{"formula": "TaCo8", "sg": "I4/mmm", "case": "(110) surface, 10.6 Å film", "xc": "r2SCAN", "density of states N(E) averaged over approximately EF ± 0.2 eV [states/eV per atom]": 0.675, "spin polarization ratio near the Fermi energy [%]": -39.15, "largest single-site spin moment (m_max) [Bohr magnetons]": 1.831}
{"formula": "NaLiCuF6", "sg": "#149", "xc": "r2SCAN", "density of states N(E) averaged over approximately EF ± 0.2 eV [states/eV per atom]": 0.586, "spin polarization ratio near the Fermi energy [%]": 100, "largest single-site spin moment (m_max) [Bohr magnetons]": 0.640}
{"formula": "In8Sn", "sg": "#139", "case": "(001) surface, 7.5 Å thick layer", "xc": "rMS-RPBEl", "remark": "doubtful", "density of states N(E) averaged over approximately EF ± 0.2 eV [states/eV per atom]": 0.421}
{"formula": "Zr3NO", "sg": "R-3", "case": "(0001) surface, 15.6 Å film", "xc": "HSE06", "density of states N(E) averaged over approximately EF ± 0.2 eV [states/eV per atom]": 0.361}
{"formula": "PtNb2Se6", "sg": "#12", "case": "ultrathin sheet, layer number N = 1", "xc": "r²SCAN+D3(BJ)", "density of states N(E) averaged over approximately EF ± 0.2 eV [states/eV per atom]": 0.182}
{"formula": "PtNiCu3", "sg": "Imm2", "xc": "OFR2", "density of states N(E) averaged over approximately EF ± 0.2 eV [states/eV per atom]": 0.689}
{"formula": "NbMo2Se6", "sg": "#8", "xc": "rVV10", "density of states N(E) averaged over approximately EF ± 0.2 eV [states/eV per atom]": 0.446}
{"formula": "Ti6ZnTe2", "sg": "#189", "xc": "r2SCAN", "density of states N(E) averaged over approximately EF ± 0.2 eV [states/eV per atom]": 0.677}
{"formula": "SrAs", "sg": "P-6m2", "case": "(11-20) surface, 14.4 Å film", "xc": "PBEsol", "remark": "doubtful", "density of states N(E) averaged over approximately EF ± 0.2 eV [states/eV per atom]": 0.266}
{"formula": "YHfN2", "sg": "#166", "case": "(11-20) surface, 9.8 Å thick layer", "xc": "optB88-vdW", "remark": "doubtful", "density of states N(E) averaged over approximately EF ± 0.2 eV [states/eV per atom]": 0.442}
{"formula": "Sc4Pd2Al", "sg": "#166", "case": "(0001) surface, 14.7 Å thick layer", "xc": "WC", "density of states N(E) averaged over approximately EF ± 0.2 eV [states/eV per atom]": 0.717}
{"formula": "Fe3Ir", "sg": "#59", "case": "(100) surface, 4.0 Å thick layer", "xc": "HSE06", "density of states N(E) averaged over approximately EF ± 0.2 eV [states/eV per atom]": 0.444, "spin polarization ratio near the Fermi energy [%]": -37.18, "largest single-site spin moment (m_max) [Bohr magnetons]": 3.374}
{"formula": "ScRh4", "sg": "#87", "xc": "LDA", "density of states N(E) averaged over approximately EF ± 0.2 eV [states/eV per atom]": 1.052}
{"formula": "Ca2PdAu", "sg": "#11", "xc": "HSE06", "density of states N(E) averaged over approximately EF ± 0.2 eV [states/eV per atom]": 0.302}
{"formula": "Co2Pd2Ni", "sg": "#160", "case": "(11-20) surface, 3.9 Å thick layer", "xc": "PBEsol", "density of states N(E) averaged over approximately EF ± 0.2 eV [states/eV per atom]": 1.291, "spin polarization ratio near the Fermi energy [%]": -69.60, "largest single-site spin moment (m_max) [Bohr magnetons]": 2.035}
{"formula": "TiPd", "case": "(100)-oriented film, thickness of about 11 Å, with substitution of the outermost Pd by Ni", "xc": "HSE06", "density of states N(E) averaged over approximately EF ± 0.2 eV [states/eV per atom]": 0.757}